When the gas-phase reaction HfCl3(NHiPr) → HfCl3(NH2) + propene is calculated with transition-state theory on ωB97M(2)//PBE0-D3(BJ) (remark: not checked against measurements), the log10 k$_{uni}$ (s⁻¹) in the high-pressure limit at 200 °C is -18.5, the log10 k$_{uni}$ (s⁻¹) in the high-pressure limit at 300 °C is -12.7 and the log10 k$_{uni}$ (s⁻¹) in the high-pressure limit at 400 °C is -8.6. When the gas-phase reaction GaMe2(OEt) → GaHMe2 + MeCHO is calculated with transition-state theory on ωB97M-V//PBE0-D3(BJ) (remark: not checked against measurements; the saddle lies below the separated products), the log10 k$_{uni}$ (s⁻¹) in the high-pressure limit at 200 °C is -1.6, the log10 k$_{uni}$ (s⁻¹) in the high-pressure limit at 300 °C is 1.0 and the log10 k$_{uni}$ (s⁻¹) in the high-pressure limit at 400 °C is 2.9. We ran transition-state theory on CCSD(T)//PBE0-D3(BJ) on the gas-phase reaction InMe2(nBu) → InHMe2 + C4H8 (C4H8: 1-butene) (remark: not checked against measurements) and found that its log10 k$_{uni}$ (s⁻¹) in the high-pressure limit at 200 °C is -3.7, its log10 k$_{uni}$ (s⁻¹) in the high-pressure limit at 300 °C is -0.8 and its log10 k$_{uni}$ (s⁻¹) in the high-pressure limit at 400 °C is 1.2. We ran transition-state theory on r2SCAN-D4//PBE0-D3(BJ) on the gas-phase reaction ZnH(vinyl) → Zn + C2H4 (remark: not checked against measurements) and found that its log10 k$_{uni}$ (s⁻¹) in the high-pressure limit at 200 °C is -18.3, its log10 k$_{uni}$ (s⁻¹) in the high-pressure limit at 300 °C is -12.7 and its log10 k$_{uni}$ (s⁻¹) in the high-pressure limit at 400 °C is -8.7. We ran transition-state theory on r2SCAN-D4//PBE0-D3(BJ) on the gas-phase reaction AlH2(iPr) → AlH3 + propene (remark: not checked against measurements; the saddle lies below the separated products) and found that its log10 k$_{uni}$ (s⁻¹) in the high-pressure limit at 200 °C is 2.1, its log10 k$_{uni}$ (s⁻¹) in the high-pressure limit at 300 °C is 3.9 and its log10 k$_{uni}$ (s⁻¹) in the high-pressure limit at 400 °C is 5.3. We ran transition-state theory on ωB97M(2)//PBE0-D3(BJ) on the gas-phase reaction SeH(OH) → Se + H2O (remark: not checked against measurements; the products need a change of spin) and found that its log10 k$_{uni}$ (s⁻¹) in the high-pressure limit at 200 °C is -6.6, its log10 k$_{uni}$ (s⁻¹) in the high-pressure limit at 300 °C is -3.2 and its log10 k$_{uni}$ (s⁻¹) in the high-pressure limit at 400 °C is -0.7. When the gas-phase reaction Sn(vinyl)4 → SnH(vinyl)3 + C2H2 is calculated with transition-state theory on PBE0-D3(BJ) (remark: not checked against measurements), the log10 k$_{uni}$ (s⁻¹) in the high-pressure limit at 200 °C is -22.5, the log10 k$_{uni}$ (s⁻¹) in the high-pressure limit at 300 °C is -16.2 and the log10 k$_{uni}$ (s⁻¹) in the high-pressure limit at 400 °C is -11.7. We ran transition-state theory on PBE0-D3(BJ) on the gas-phase reaction Be(OiPr)2 → Be(OH)(OiPr) + propene (remark: not checked against measurements) and found that its log10 k$_{uni}$ (s⁻¹) in the high-pressure limit at 200 °C is -15.4, its log10 k$_{uni}$ (s⁻¹) in the high-pressure limit at 300 °C is -10.3 and its log10 k$_{uni}$ (s⁻¹) in the high-pressure limit at 400 °C is -6.7. We ran transition-state theory on ωB97M(2)//PBE0-D3(BJ) on the gas-phase reaction NbO(OtBu)3 → NbO(OH)(OtBu)2 + Me2C=CH2 (remark: not checked against measurements) and found that its log10 k$_{uni}$ (s⁻¹) in the high-pressure limit at 200 °C is -10.1, its log10 k$_{uni}$ (s⁻¹) in the high-pressure limit at 300 °C is -5.8 and its log10 k$_{uni}$ (s⁻¹) in the high-pressure limit at 400 °C is -2.7. When the gas-phase reaction TaCl4(OiPr) → TaCl4(OH) + propene is calculated with transition-state theory on PBE0-D3(BJ) (remark: not checked against measurements), the log10 k$_{uni}$ (s⁻¹) in the high-pressure limit at 200 °C is -4.2, the log10 k$_{uni}$ (s⁻¹) in the high-pressure limit at 300 °C is -1.0 and the log10 k$_{uni}$ (s⁻¹) in the high-pressure limit at 400 °C is 1.3. When the gas-phase reaction SiCl3(OMe) → SiHCl3 + HCHO is calculated with transition-state theory on ωB97M-V//PBE0-D3(BJ) (remark: not checked against measurements), the log10 k$_{uni}$ (s⁻¹) in the high-pressure limit at 200 °C is -25.0, the log10 k$_{uni}$ (s⁻¹) in the high-pressure limit at 300 °C is -18.4 and the log10 k$_{uni}$ (s⁻¹) in the high-pressure limit at 400 °C is -13.7. When the gas-phase reaction BCl2(OMe) → BHCl2 + HCHO is calculated with transition-state theory on r2SCAN-D4//PBE0-D3(BJ) (remark: not checked against measurements), the log10 k$_{uni}$ (s⁻¹) in the high-pressure limit at 200 °C is -17.2, the log10 k$_{uni}$ (s⁻¹) in the high-pressure limit at 300 °C is -11.9 and the log10 k$_{uni}$ (s⁻¹) in the high-pressure limit at 400 °C is -8.1. When the gas-phase reaction SnH3(CF3) → SnH2 + CHF3 is calculated with transition-state theory on ωB97M-V//PBE0-D3(BJ) (remark: not checked against measurements), the log10 k$_{uni}$ (s⁻¹) in the high-pressure limit at 200 °C is -13.0, the log10 k$_{uni}$ (s⁻¹) in the high-pressure limit at 300 °C is -8.3 and the log10 k$_{uni}$ (s⁻¹) in the high-pressure limit at 400 °C is -5.0. We ran transition-state theory on ωB97M(2)//ωB97M-V on the gas-phase reaction Se(vinyl)2 → SeH(vinyl) + C2H2 (remark: not checked against measurements) and found that its log10 k$_{uni}$ (s⁻¹) in the high-pressure limit at 200 °C is -22.8, its log10 k$_{uni}$ (s⁻¹) in the high-pressure limit at 300 °C is -16.4 and its log10 k$_{uni}$ (s⁻¹) in the high-pressure limit at 400 °C is -11.9. When the gas-phase reaction ZnMe(NHiPr) → ZnHMe + HN=CMe2 is calculated with transition-state theory on ωB97M-V//PBE0-D3(BJ) (remark: not checked against measurements), the log10 k$_{uni}$ (s⁻¹) in the high-pressure limit at 200 °C is -5.4, the log10 k$_{uni}$ (s⁻¹) in the high-pressure limit at 300 °C is -2.2 and the log10 k$_{uni}$ (s⁻¹) in the high-pressure limit at 400 °C is 0.1. We ran transition-state theory on PBE0-D3(BJ) on the gas-phase reaction GeMe3(NHEt) → GeMe3(NH2) + C2H4 (remark: not checked against measurements) and found that its log10 k$_{uni}$ (s⁻¹) in the high-pressure limit at 200 °C is -15.8, its log10 k$_{uni}$ (s⁻¹) in the high-pressure limit at 300 °C is -10.8 and its log10 k$_{uni}$ (s⁻¹) in the high-pressure limit at 400 °C is -7.2. When the gas-phase reaction ZnH(NEtMe) → Zn + HNEtMe is calculated with transition-state theory on r2SCAN-D4//PBE0-D3(BJ) (remark: not checked against measurements), the log10 k$_{uni}$ (s⁻¹) in the high-pressure limit at 200 °C is -11.6, the log10 k$_{uni}$ (s⁻¹) in the high-pressure limit at 300 °C is -7.2 and the log10 k$_{uni}$ (s⁻¹) in the high-pressure limit at 400 °C is -4.1. We ran transition-state theory on ωB97M-V//PBE0-D3(BJ) on the gas-phase reaction BeEt2 → BeHEt + C2H4 (remark: not checked against measurements) and found that its log10 k$_{uni}$ (s⁻¹) in the high-pressure limit at 200 °C is -2.7, its log10 k$_{uni}$ (s⁻¹) in the high-pressure limit at 300 °C is 0.0 and its log10 k$_{uni}$ (s⁻¹) in the high-pressure limit at 400 °C is 1.9. When the gas-phase reaction SeH(NEtMe) → SeH(NHMe) + C2H4 is calculated with transition-state theory on PBE0-D3(BJ) (remark: not checked against measurements), the log10 k$_{uni}$ (s⁻¹) in the high-pressure limit at 200 °C is -15.5, the log10 k$_{uni}$ (s⁻¹) in the high-pressure limit at 300 °C is -10.4 and the log10 k$_{uni}$ (s⁻¹) in the high-pressure limit at 400 °C is -6.8. We ran transition-state theory on CCSD(T)//PBE0-D3(BJ) on the gas-phase reaction GaMe2(NHtBu) → GaMe2(NH2) + Me2C=CH2 (remark: not checked against measurements) and found that its log10 k$_{uni}$ (s⁻¹) in the high-pressure limit at 200 °C is -19.4, its log10 k$_{uni}$ (s⁻¹) in the high-pressure limit at 300 °C is -13.7 and its log10 k$_{uni}$ (s⁻¹) in the high-pressure limit at 400 °C is -9.6. When the gas-phase reaction W(OMe)5 → WH(OMe)4 + HCHO is calculated with transition-state theory on ωB97M-V//PBE0-D3(BJ) (remark: not checked against measurements; the functionals disagree widely), the log10 k$_{uni}$ (s⁻¹) in the high-pressure limit at 200 °C is -10.5, the log10 k$_{uni}$ (s⁻¹) in the high-pressure limit at 300 °C is -6.4 and the log10 k$_{uni}$ (s⁻¹) in the high-pressure limit at 400 °C is -3.5. When the gas-phase reaction Ta(NEt)(OtBu)3 → Ta(NEt)(OH)(OtBu)2 + Me2C=CH2 is calculated with transition-state theory on ωB97M-V//PBE0-D3(BJ) (remark: not checked against measurements), the log10 k$_{uni}$ (s⁻¹) in the high-pressure limit at 200 °C is -12.6, the log10 k$_{uni}$ (s⁻¹) in the high-pressure limit at 300 °C is -7.9 and the log10 k$_{uni}$ (s⁻¹) in the high-pressure limit at 400 °C is -4.7. When the gas-phase reaction TaF4(NEt2) → TaF4(NHEt) + C2H4 is calculated with transition-state theory on CCSD(T)//PBE0-D3(BJ) (remark: not checked against measurements), the log10 k$_{uni}$ (s⁻¹) in the high-pressure limit at 200 °C is -18.4, the log10 k$_{uni}$ (s⁻¹) in the high-pressure limit at 300 °C is -12.7 and the log10 k$_{uni}$ (s⁻¹) in the high-pressure limit at 400 °C is -8.7. We ran transition-state theory on ωB97M(2)//PBE0-D3(BJ) on the gas-phase reaction ZnMe(nPr) → ZnHMe + propene (remark: not checked against measurements) and found that its log10 k$_{uni}$ (s⁻¹) in the high-pressure limit at 200 °C is -7.7, its log10 k$_{uni}$ (s⁻¹) in the high-pressure limit at 300 °C is -4.0 and its log10 k$_{uni}$ (s⁻¹) in the high-pressure limit at 400 °C is -1.4. When the gas-phase reaction SnH3(OiPr) → SnH2 + iPrOH is calculated with transition-state theory on CCSD(T)//PBE0-D3(BJ) (remark: not checked against measurements), the log10 k$_{uni}$ (s⁻¹) in the high-pressure limit at 200 °C is -8.0, the log10 k$_{uni}$ (s⁻¹) in the high-pressure limit at 300 °C is -4.3 and the log10 k$_{uni}$ (s⁻¹) in the high-pressure limit at 400 °C is -1.7. We ran transition-state theory on PBE0-D3(BJ) on the gas-phase reaction SeH(OiPr) → Se + iPrOH (remark: not checked against measurements; the products need a change of spin) and found that its log10 k$_{uni}$ (s⁻¹) in the high-pressure limit at 200 °C is -4.9, its log10 k$_{uni}$ (s⁻¹) in the high-pressure limit at 300 °C is -1.7 and its log10 k$_{uni}$ (s⁻¹) in the high-pressure limit at 400 °C is 0.5. When the gas-phase reaction SbH2(vinyl) → SbH3 + C2H2 is calculated with transition-state theory on ωB97M(2)//PBE0-D3(BJ) (remark: not checked against measurements), the log10 k$_{uni}$ (s⁻¹) in the high-pressure limit at 200 °C is -21.5, the log10 k$_{uni}$ (s⁻¹) in the high-pressure limit at 300 °C is -15.3 and the log10 k$_{uni}$ (s⁻¹) in the high-pressure limit at 400 °C is -10.8. When the gas-phase reaction SiH3Br → SiH2 + HBr is calculated with transition-state theory on CCSD(T)//PBE0-D3(BJ) (remark: not checked against measurements; the saddle lies below the separated products), the log10 k$_{uni}$ (s⁻¹) in the high-pressure limit at 200 °C is -18.0, the log10 k$_{uni}$ (s⁻¹) in the high-pressure limit at 300 °C is -12.3 and the log10 k$_{uni}$ (s⁻¹) in the high-pressure limit at 400 °C is -8.2. We ran transition-state theory on PBE0-D3(BJ) on the gas-phase reaction GaH2Ph → GaH + C6H6 (remark: not checked against measurements) and found that its log10 k$_{uni}$ (s⁻¹) in the high-pressure limit at 200 °C is -14.4, its log10 k$_{uni}$ (s⁻¹) in the high-pressure limit at 300 °C is -9.5 and its log10 k$_{uni}$ (s⁻¹) in the high-pressure limit at 400 °C is -6.0. We ran transition-state theory on PBE0-D3(BJ) on the gas-phase reaction GeH3(vinyl) → GeH4 + C2H2 (remark: not checked against measurements) and found that its log10 k$_{uni}$ (s⁻¹) in the high-pressure limit at 200 °C is -27.7, its log10 k$_{uni}$ (s⁻¹) in the high-pressure limit at 300 °C is -20.4 and its log10 k$_{uni}$ (s⁻¹) in the high-pressure limit at 400 °C is -15.2. We ran transition-state theory on PBE0-D3(BJ) on the gas-phase reaction WO(OiPr)4 → W(O)H(OiPr)3 + Me2CO (remark: not checked against measurements) and found that its log10 k$_{uni}$ (s⁻¹) in the high-pressure limit at 200 °C is -7.2, its log10 k$_{uni}$ (s⁻¹) in the high-pressure limit at 300 °C is -3.6 and its log10 k$_{uni}$ (s⁻¹) in the high-pressure limit at 400 °C is -1.0. When the gas-phase reaction HfCl3(NEt2) → HfHCl3 + EtN=CHMe is calculated with transition-state theory on ωB97M-V//PBE0-D3(BJ) (remark: not checked against measurements; the saddle lies below the separated products), the log10 k$_{uni}$ (s⁻¹) in the high-pressure limit at 200 °C is -6.0, the log10 k$_{uni}$ (s⁻¹) in the high-pressure limit at 300 °C is -2.7 and the log10 k$_{uni}$ (s⁻¹) in the high-pressure limit at 400 °C is -0.3.